First-principles data

Within HSE06 hybrid DFT, a neutral La vacancy in LaY5Al4 [P4/mmm] (40-atom cell) is found to have a density of states N(E) averaged over approximately E$_{F}$ ± 0.4 eV of 0.525 states/eV per atom.
the (100) ZrNi$_{5}$B$_{2}$ surface [Immm, no. 71] (slab thickness = 8.4 Å) was studied in r²SCAN+SOC, where its WF equals 4.43 eV.
Within r2SCAN meta-GGA, ZnBi$_{2}$MnO$_{6}$ [R3, no. 146] is found to have a maximum local spin moment of 2.621 μ_B.
the (100) ScGeO surface [P4/nmm, no. 129] (slab thickness = 7.4 Å) was studied in WC, where its WF equals 3.95 eV.
A neutral Ag vacancy (site 3 of 3) in Pt$_{7}$Ag$_{5}$ [C2/m, no. 12] (36-atom supercell, Ag-rich conditions) was studied in PET-MAD-S 1.6 (machine-learned potential), where its defect formation enthalpy ΔH$_{f}$ equals 0.85 eV.
Ti$_{3}$C$_{2}$Si MAX phase was studied in DFT-LDA, where its density of states N(E) averaged over approximately E$_{F}$ ± 0.4 eV equals 0.309 states/eV per atom.
the (0001) Co$_{2}$Ni$_{3}$Cu surface [P$\bar{3}$m1, no. 164] (slab thickness = 12.1 Å) was studied in DFT (PBEsol), where its net magnetization equals 0.85 μ_B/atom.
Within DFT (PBEsol), In substituting for Zn in ilmenite-type ZnSiO3 [R-3] (1 in 8) is found to have an energy of substitution of 2.52 eV.
Within r2SCAN meta-GGA, Fe$_{2}$NiP [P1, no. 1] is found to have a lattice parameter along the a axis of 4.402 Å, a b lattice parameter of 6.725 Å and a cell length c of 6.725 Å.
A neutral Sn-on-As antisite (site 1 of 2) in Sn4As3S [Cmmm] (32-atom cell, from the pure elements) was studied in SG4 (remark: doubtful: it includes the strain energy of another functional's geometry), where its defect formation enthalpy ΔH$_{f}$ equals 0.52 eV.
Within DFT (PBEsol), an I dopant on a Te site (next to 3 Ge and 3 Te) in GeSb$_{2}$Te$_{4}$ [R$\bar{3}$m, no. 166] (+1.5% biaxial strain in the (0001) plane (indexed on the ordered cell), 25% I doping) (remark: doubtful) is found to have a density of states N(E) averaged over approximately E$_{F}$ ± 0.4 eV of 0.579 states/eV per atom.
The (110) surface of HfTi4C5 [I4/mmm] (4.4 Å film) was studied in r²SCAN+rVV10, where its WF equals 3.63 eV.
Within r2SCAN meta-GGA, Nb$_{6}$BiSb [Pm$\bar{3}$, no. 200] is found to have a volume per atom of 18.8 Å3/atom.
Within r2SCAN meta-GGA, Cu$_{6}$BiPS$_{8}$ [F$\bar{4}$3m, no. 216] is found to have a volume per atom of 18.8 Å3/atom.
Li substituting for Pt in a sheet of PtTeSe4 (25% Li) was studied in DFT (PBEsol), where its density of states N(E) averaged over approximately E$_{F}$ ± 0.4 eV equals 0.422 states/eV per atom.
Within HISS, the (001) LaPdGe$_{2}$ surface [Cmcm, no. 63] (slab thickness = 8.8 Å) is found to have a calculated band gap E$_{g}$ of 0.00 eV.